Computed values

## monoclinic hafnium(IV) oxide in P2₁/c, monoclinic, Ca_Hf-W_Hf pair, lowest-energy configuration for each charge state
DD-r²SCAN results
remark: the supercell may bias an open shell's anisotropy; not checked against measurements
slope of the formation energy with tensile biaxial strain in the (001) plane (charge -2, Fermi level at the valence band top): -160 meV/%
slope of the formation energy with tensile strain under uniaxial stress along [100] (charge -2, Fermi level at the valence band top): -132 meV/%

## alpha-aluminum(III) oxide in R3̄c, rhombohedral, Ca_Al-Hᵢ pair, lowest-energy configuration for each charge state
HSE results
remark: the supercell may bias an open shell's anisotropy; not checked against measurements
slope of the formation energy with tensile biaxial strain in the (001) plane (charge +2, Fermi level at the valence band top): -221 meV/%
slope of the formation energy with tensile strain under uniaxial stress along [100] (charge +2, Fermi level at the valence band top, minimum over orientations): -115 meV/%
slope of the formation energy with tensile strain under uniaxial stress along [100] (charge +2, Fermi level at the valence band top, maximum over orientations): -17 meV/%